Calculated properties

PBEsol gives the (001) facet of sodium thioarsenate (Na3AsS4) (P-421c, No. 114) (7.2 Å thick film) (remark: doubtful: it includes the strain energy of another functional's geometry) a surface energy per unit area of 0.30 J/m².
HSE06@PBE gives a two-dimensional structure of BiSb3Se3Te3 (Pm, No. 6) (3-layer-thick film) a calculated electronic band gap of 0.29 eV.
PBEsol gives tetragonal lanthanum vanadate(110) (I41/amd, No. 141) (7.9 Å thick film) a surface energy per unit area of 0.68 J/m².
PBEsol gives the (100) facet of vanadium tin oxide VSnO4 (Cmmm, No. 65) (9.7 Å thick film) a surface energy per unit area of 1.20 J/m².
PBEsol gives ordered AlAs0.25P0.75 (P-43m, No. 215) a harmonic average of the effective mass of holes over crystal directions of 0.324 m_e, a G_H of 44.17 GPa, an isotropic Young's modulus in the Voigt–Reuss–Hill (VRH) scheme of 112.6 GPa, a maximum phonon frequency at Γ (simulation cell) of 423.1 cm^-1, an AlAs–AlP mixing energy (F-43m endmembers as reference) of 5.261 meV atom⁻¹ and a Poisson's ratio ν_H in the Hill approximation of 0.274.
MACE-MPA-0 (machine-learned potential) predicts that rock-salt scandium nitride has a longitudinal wave speed c_L in a polycrystal of 9.840 km s⁻¹, a shear sound speed (polycrystalline) of 6.218 km s⁻¹ and a Debye temperature from elastic constants of 902.0 K. As measured, it has a Debye temperature of 721 K.
PBEsol predicts that the (010) surface of PbCrO4 (Cmmm) (6.7 Å film) has a surface energy per unit area of 0.47 J/m².
WC gives half-Heusler LiMgAs(110) (11.0 Å thick film) an EA of 3.21 eV.
PBEsol predicts that the gallium aluminum arsenide Ga2AlAs3 (Imm2, No. 44) has a calculated electronic band gap of 0.86 eV.
PBEsol predicts that a (0001)-oriented slab of alumina (Al2O3) (thickness ~11 Å, In replacing the outermost Al atoms) has a VBM depth below vacuum of 4.58 eV.
PBE predicts that the (10-10) surface of TiMoN2 (P-3m1) (12.2 Å film) has a work function φ of 4.09 eV.
PBEsol predicts that the (10-10) surface of PtAu (R-3m) (6.6 Å film) has a work function φ of 5.66 eV.
LDA predicts that Si3GeSn2(100) (Imm2, No. 44) (8.2 Å film with H-terminated surfaces) has a VBM depth below vacuum of 4.62 eV.
PET-OMat-S (machine-learned potential) gives the neutral lead self-interstitial (Pb_{i}) in tetragonal lead titanate (30 atoms per supercell, pure elements as reference) (remark: doubtful: it relaxed to a cell whose proportions differ from the given one's by over 8%) a defect formation enthalpy ΔH_f of 5.95 eV.
PBEsol predicts that AgAl4 (P-6m2) has a density of states within about 0.4 eV of the Fermi energy of 0.365 states/eV per atom.
LDA predicts that ordered Na0.75Li0.25S(11-20) (P-6m2, No. 187) (6.5 Å thick film) (remark: doubtful: it includes the strain energy of another functional's geometry) has a surface energy per unit area of 0.51 J/m².
PBEsol predicts that ordered Ta0.5Nb0.5Cr2C3 (Pmmm, No. 47) has a D_calc of 8.219 g cm⁻³, an average nearest-neighbour interatomic distance of 2.060 Å, a unit-cell parameter a of 2.996 Å, a b lattice parameter of 4.251 Å, a lattice parameter c of 8.786 Å and a mean interatomic distance between tantalum and its 6 nearest neighbouring atoms of 2.152 Å.
PBE+D3(BJ) predicts that Rb2SeBr3Cl3 (R-3m) (remark: doubtful) has a harmonic average of the effective mass of holes over crystal directions of 1.371 m_e.
HSEsol predicts that germanium on the arsenic site (Ge_{As}) in aluminum arsenide (AlAs) (1-in-27 replacement) has a calculated largest energy gap near the Fermi level of 1.467 eV, a calculated E_gap (HOMO-LUMO) of 0.087 eV and a max. atomic spin moment m_s of 0.178 Bohr magnetons. Experimentally, undoped AlAs (F-43m) has a band gap of 2.16 eV (approximate).
PBEsol predicts that ZrSnGeSiO8 (I-4) has a volume per atom of 10.1 Å³/atom.
PBE gives the yttrium scandium aluminum nitride YSc2Al2N5 (Immm, No. 71) an effective mass of electrons of 0.33 m_e.
PBEsol predicts that the neutral gallium self-interstitial (Ga_{i}) in indium gallium aluminum arsenide In3Ga2AlAs6 (P3m1, No. 156) (supercell of 36 atoms) (remark: doubtful) has a total magnetization of the cell of 0.345 Bohr magnetons and a max. atomic spin moment m_s of 0.022 Bohr magnetons.
PBE gives Mg6SiSn2 (Immm, No. 71) a calculated electronic band gap of 0.00 eV.
PBEsol predicts that GaBNSb (P3m1, No. 156) has a formation enthalpy of 0.06 eV per atom.
PBEsol predicts that the rhenium tungsten molybdenum oxide ReWMoO9 (P2/m, No. 10) (remark: doubtful: it includes the strain energy of another functional's geometry) has a W2MoO9–Re2MoO9 mixing energy (Cmmm endmembers as reference) of -13.03 meV atom⁻¹.
PBEsol predicts that the neutral iron vacancy (V_{Fe}) in Fe2PtNi intermetallic (Cmmm, No. 65) (supercell of 32 atoms) has a density of states within about 0.4 eV of the Fermi energy of 0.859 states/eV per atom, a degree of spin polarisation around E_F of -35.85 %, a total magnetization of the cell of 48.56 Bohr magnetons and a max. atomic spin moment m_s of 2.815 Bohr magnetons.
RPBE gives the (100) facet of gallium niobate (GaNbO4) (C2/m, No. 12) (6.0 Å thick film) (remark: doubtful: it includes the strain energy of another functional's geometry) a surface energy per unit area of 0.27 J/m².
PBE gives the (001) facet of platinum tin selenide PtSnSe (P213, No. 198) (9.5 Å thick film) an EA of 4.64 eV.
PBE predicts that MoOs intermetallic (P-6m2, No. 187) has a calculated electronic band gap of 0.00 eV. As measured, MoOs (phase not stated) has a band gap of 0 eV (a metal, no gap).
PET-OMAD-S+D3(BJ) (machine-learned potential) predicts that As substituting for Se (3-fold site) in Sb2Se3 (Pnma) (1 in 24) has a ΔE_sub of 0.98 eV.
PBE gives a two-dimensional structure of ferric chloride (FeCl3) a max. atomic spin moment m_s of 3.788 Bohr magnetons.
PBEsol predicts that the (001) facet of Ta2Mo intermetallic (Fmmm, No. 69) (6.8 Å thick film) (remark: doubtful: it includes the strain energy of another functional's geometry) has a surface energy per unit area of 2.86 J/m².